Computed values

We ran r2SCAN+D4 on SbSiTe₃ (R-3) and found that its density is 5.40 g/cm³ and its energy above competing phases is -22 meV/atom.

When Sr₇Au₅ (C2/m) is calculated with r2SCAN+rVV10, the density is 6.46 g/cm³, the energy above competing phases is 54 meV/atom, the cohesive energy is 3.35 eV/atom and the states at Fermi level is 0.51 per eV per atom.

When Au3In (Pmmn) is calculated with r2SCAN, the density is 15.93 g/cm³, the energy above competing phases is 1 meV/atom, the cohesive energy is 3.31 eV/atom and the states at Fermi level is 0.31 per eV per atom.

We ran revTPSS on Ca2Ag5 (Ibam) and found that its density is 6.96 g/cm³ and its states at Fermi level is 0.40 per eV per atom.

When spinel CdAl₂O₄ is calculated with r2SCAN, the density is 5.22 g/cm³, the energy above competing phases is 28 meV/atom and the cohesive energy is 5.49 eV/atom.

When LaNiO₂(O₂) (P-1) is calculated with r2SCAN+U, the density is 5.62 g/cm³ and the energy above competing phases is 169 meV/atom.

When Li₁₁TiSb₅ (Cm) is calculated with r2SCAN, the density is 3.51 g/cm³, the energy above competing phases is 26 meV/atom and the cohesive energy is 2.73 eV/atom.

We ran r2SCAN on Hf₂CBi (R-3m) and found that its density is 13.06 g/cm³, its energy above competing phases is 74 meV/atom, its cohesive energy is 6.27 eV/atom and its states at Fermi level is 0.49 per eV per atom.